DFT results

| crystal | symmetry | method | electron effective mass m* [m_e] |
|---|---|---|---|
| monoclinic Br3ClCs2Hg | Cm, monoclinic | DFT (LDA) | 0.32 |
| rhombohedral strontium silver arsenide Sr2AgAs | R-3m, rhombohedral | TM | 0.23 |
| BaBePH | P3m1 | DFT (r2SCAN) | 0.88 |
| orthorhombic scandium indium gallium nitride ScIn2Ga2N5 | Imm2, orthorhombic | DFT-PBEsol | 0.14 |
| trigonal strontium calcium tantalum oxide Sr3CaTa2O9 | P-3m1, trigonal | DFT-PBEsol | 0.65 |
| cubic IrPSe | P213, cubic | mBJ | 0.68 |
| orthorhombic As4CaP2Sr5 | Amm2, orthorhombic | hybrid DFT (HSE06) | 0.21 |
| rhombohedral Al3As3In2P2 | R3m, rhombohedral | HLE17 | 0.11 |
| orthorhombic barium magnesium telluride BaMgTe2 | Pnma, orthorhombic | TASK | 0.48 |
| rhombohedral Al2AsSb | R3m, rhombohedral | DFT-PBEsol | 0.10 |
| rhombohedral lanthanum aluminum silver sulfide LaAl4AgS8 | R3m, rhombohedral | MVS | 0.41 |
| rhombohedral cadmium magnesium sulfide Cd2Mg5S7 | R3m, rhombohedral | mTASK | 0.36 |
| Sn2GeSiO8 | C2/m | mBJ | 0.32 |
| orthorhombic yttrium scandium indium nitride Y2ScInN4 | Pmmm, orthorhombic | DFT (r2SCAN) | 0.26 |
| tetragonal Al2CO (aluminum monoxycarbide) | P-4m2, tetragonal | DFT-PBEsol | 0.26 |
| Fr2CdH4 | I4/mmm | DFT-PBEsol | 0.28 |